According to r2SCAN0, tetragonal Mg2Ba2As2O (I4/mmm) has a theoretical smallest direct gap of 1.919 eV.
According to B3PW91, tetragonal AlGa2P2As (I-4m2) has a theoretical smallest direct gap of 2.626 eV.
According to TPSSh, rhombohedral AgScTe2 (R3m) has a theoretical smallest direct gap of 1.617 eV.
According to DSH, CsNaCdTe2 (I-4m2) has a theoretical smallest direct gap of 2.350 eV.
At the r2SCANh level, LiVSe3 (Cm) shows a theoretical smallest direct gap of 1.588 eV.
At the HSE level, CsCl-type BaTe shows a theoretical smallest direct gap of 1.716 eV.
At the GFN1-xTB (tight binding) level, tetragonal SiGe (P4322) (uniaxially strained by +1.2% along [001]) shows a theoretical smallest direct gap of 0.293 eV.
According to r2SCAN0, BeZnTe2 (Pmn21) has a theoretical smallest direct gap of 3.537 eV.
At the DSH level, rhombohedral Co4P4SeS3 (R3) (ε_biax = -1.2% in the (10-10) plane) shows a theoretical smallest direct gap of 2.440 eV.
At the WC level, cubic RhHfAs (F-43m) (lattice fixed to that of TiRhAs) shows a theoretical smallest direct gap of 1.018 eV.
According to HSE, hexagonal LiNa2Sb (P63/mmc) has a theoretical smallest direct gap of 1.291 eV.
At the GW (G0W0 from HSE06) level, rhombohedral Zn2SeTe (R3m) shows a theoretical smallest direct gap of 1.967 eV. In the lab, ZnSe0.5Te0.5 (alloy, F-43m) shows a band gap of 2.3 eV.
According to r2SCAN+rVV10, K2GaO2F (P-3m1) has a theoretical smallest direct gap of 4.122 eV.
According to HSE12s, wurtzite MgTe (P63mc) (biaxially strained by +1.5% in the (0001) plane, cell otherwise fixed) has a theoretical smallest direct gap of 3.143 eV, an energy relative to the unstrained cell of 3.965 meV/atom and a mean in-plane stress, positive in tension of 1.248 GPa. Measurements on unstrained MgTe (β, wurtzite, P63mc) find a band gap of 3.49 eV (direct).
According to M06-SX, A-type Y2O3 (P-3m1) (+1.5% uniaxial strain along [1-100]) has a theoretical smallest direct gap of 6.324 eV. As measured, unstrained Y2O3 (Ia-3) has a band gap of 5.6 eV (approximate value).
At the HSE level, tetragonal Cu2SrO2 (I41/amd) (uniaxially strained by +1% along [001]) shows a theoretical smallest direct gap of 3.160 eV. Measurements on unstrained Cu2SrO2 (tetragonal, I41/amd) find a band gap of 3.3 eV (direct).
At the GGA-PBEsol level, tetragonal BiAgF4 (I41/amd) (ε_biax = +2.4% in the (001) plane) shows a theoretical smallest direct gap of 3.060 eV.
At the HSE level, cubic HgMg3Te4 (P-43m) (pressure: 6 GPa) shows a theoretical smallest direct gap of 2.190 eV.
According to PBE0+SOC, rhombohedral Cd5SSe3Te (R3m) (uniaxially strained by -2.4% along [11-20]) has a theoretical smallest direct gap of 1.067 eV, an energy relative to the unstrained cell of 2.565 meV/atom and a uniaxial stress, positive in tension of -1.167 GPa.
At the HISS+SOC level, Mg3Hg2ZnS6 (P3m1) shows a theoretical smallest direct gap of 2.076 eV and a hole mass (harmonic mean over directions) of 0.490 m_e.
According to PBEsol0, antiperovskite Mg3NAs (Pm-3m) has a theoretical smallest direct gap of 3.000 eV.
According to HSE, tetragonal VZnAgO4 (I-4) (ε_biax = -0.8% in the (100) plane) has a theoretical smallest direct gap of 4.080 eV, an energy relative to the unstrained cell of 0.470 meV/atom and a mean in-plane stress, positive in tension of -0.602 GPa.
According to RS-DDH, tetragonal ZnAg2SiS4 (I-42m) has a theoretical smallest direct gap of 2.619 eV. As measured, ZnAg2SiS4 (monoclinic, Pc) has a band gap of 3.28 eV (direct).
According to r²SCAN, rhombohedral BiGaMg2O6 (R3) (biaxially strained by -4.5% in the (10-10) plane, cell otherwise fixed) has a theoretical smallest direct gap of 2.393 eV.